Computed values

Q: What does r²SCAN ΔSCF on r²SCAN+rVV10 geometries give for a Si atom (in SiH3; bonded to 3 H, and to 2 Ti of the surface) of the adsorbed product of the step Si2H6 → SiH3* + SiH3* on clean (100)-oriented TiN surface (coverage 0.86 per nm²) (remark: not checked against measurements; the product may have lower forms)?
A: The core-level Si 2p3/2 binding-energy shift (relative to Si bonded to 3 H and Si in gaseous Si2H6, after adding the adsorbate-free surface's work function) is -3.94 eV, the initial-state part of the Si 2p3/2 shift (relative to Si bonded to 3 H and Si in gaseous Si2H6, after adding the adsorbate-free surface's work function) is -1.35 eV and the final-state (screening) part of the Si 2p3/2 shift (relative to Si bonded to 3 H and Si in gaseous Si2H6, after adding the adsorbate-free surface's work function) is -2.59 eV.

Task: estimate the RPBE ΔSCF on r²SCAN+rVV10 geometries result for a Si atom (in Cl2Si; bonded to 2 Cl, and to 3 Pd of the surface) of reacted SiH2Cl2 (split into Cl2Si (on Pd) and 2 × H (on Pd)) on pristine Pd(111) (coverage 0.95 per nm²) (remark: not checked against measurements; other products may be lower).
Answer: core-level Si 2p3/2 binding-energy shift (relative to Si bonded to 2 H and 2 Cl in gaseous SiH2Cl2, after adding the adsorbate-free surface's work function) -3.03 eV

Task: estimate the PBEsol ΔSCF on r²SCAN+rVV10 geometries result for a Si atom (in Cl4Si2; bonded to 2 Cl and Si, and to O of the surface; one of 2 alike) of reacted Si2Cl6 (split into Cl4Si2 (on Cu and O) and 2 × Cl (on Cu)) on clean (111)-oriented Cu$_{2}$O surface (coverage 0.81 per nm²) (remark: not checked against measurements; another termination may be more stable; the surface is metastable, as it has a lower form; other products may be lower; less sure, as electrons probably drifted into a level that the hole pulls down).
Answer: core-level Si 2p3/2 binding-energy shift (relative to Si bonded to 3 Cl and Si in gaseous Si2Cl6) -2.04 eV

Q: What does RPBE ΔSCF on r²SCAN+rVV10 geometries give for a Si atom (bonded to 3 O and C) of intact adsorbed SiPh(OMe)3 on pristine Mo(110) (coverage 0.65 per nm²) (remark: not checked against measurements)?
A: The core-level Si 2p3/2 binding-energy shift (relative to Si bonded to 3 O and C in gaseous SiPh(OMe)3, after adding the adsorbate-free surface's work function) is -0.11 eV.

Q: What does r²SCAN ΔSCF on r²SCAN+rVV10 geometries give for a Si atom (in C3H9Si; bonded to 3 C, and to O of the surface) of reacted SiMe3Cl (split into C3H10OSi (with OH from the slab, with no bond to the surface) and Cl (on Ga)) on OH-terminated GaN(0001) with H$_{2}$O replacing OH on one in four of the top Ga atoms (coverage 0.95 per nm²) (remark: not checked against measurements; the slab has an unscreened polarization field; the surface is metastable, as it has a lower form; other products may be lower)?
A: The core-level Si 2p3/2 binding-energy shift (relative to Si bonded to 3 C and Cl in gaseous SiMe3Cl) is -1.12 eV, the initial-state part of the Si 2p3/2 shift (relative to Si bonded to 3 C and Cl in gaseous SiMe3Cl) is -0.33 eV and the final-state (screening) part of the Si 2p3/2 shift (relative to Si bonded to 3 C and Cl in gaseous SiMe3Cl) is -0.79 eV.

Task: estimate the HSE06 ΔSCF on r²SCAN+rVV10 geometries result for a Si atom (in Cl5Si2; bonded to 2 Cl and Si, and to 2 O of the surface) of the adsorbed product of the step O-H* + Si2Cl6 → O-Si(SiCl3)Cl2* + HCl (SiCl3 = trichlorosilyl) on hydroxylated bixbyite In$_{2}$O$_{3}$(111) surface with 3.4 bridging OH groups per nm² (coverage 0.56 per nm²) (remark: not checked against measurements; the product may have lower forms).
Answer: core-level Si 2p3/2 binding-energy shift (relative to Si bonded to 3 Cl and Si in gaseous Si2Cl6) -2.59 eV

Task: estimate the r²SCAN ΔSCF on r²SCAN+rVV10 geometries result for a Si atom (bonded to N and 3 C) of intact adsorbed SiMe3(NMe2) on wurtzite ZnO(10-10) bearing 11.9 F per nm² after fluorination (coverage 0.75 per nm²) (remark: not checked against measurements; the surface is metastable, as it has a lower form; a bond of the surface opens).
Answer: core-level Si 2p3/2 binding-energy shift (relative to Si bonded to N and 3 C in gaseous SiMe3(NMe2)) 1.45 eV, initial-state part of the Si 2p3/2 shift (relative to Si bonded to N and 3 C in gaseous SiMe3(NMe2)) 2.31 eV and final-state (screening) part of the Si 2p3/2 shift (relative to Si bonded to N and 3 C in gaseous SiMe3(NMe2)) -0.86 eV

Task: estimate the PBEsol ΔSCF on r²SCAN+rVV10 geometries result for a Si atom (bonded to 4 W of the surface) of reacted SiH2 (split into Si (on W) and 2 × H (on W)) on pristine W(110) (coverage 0.88 per nm²) (remark: not checked against measurements; other products may be lower).
Answer: core-level Si 2p3/2 binding-energy shift (relative to Si bonded to 2 H in gaseous SiH2, after adding the adsorbate-free surface's work function) -5.06 eV